When unstrained BeO (rutile, P42/mnm) is measured, the density is 2.69 g/cm³ (high-temperature form, above about 2050 C). When unstrained BeO (β, P42/mnm) is measured, a = 4.75, c = 2.74 Å. When beta-beryllium monoxide (-3% uniaxial strain along [100]) is calculated with DFT-HSE06, the cell length c is 2.692 angstrom, the mass density is 2.975 g/cm³, the mean nearest-neighbor separation is 1.610 angstrom, the distance from oxygen to the closest atom in its first coordination shell is 1.610 angstrom, the distance from O to its farthest first-shell neighbor is 1.666 angstrom and the average lateral strain is 0.748 %.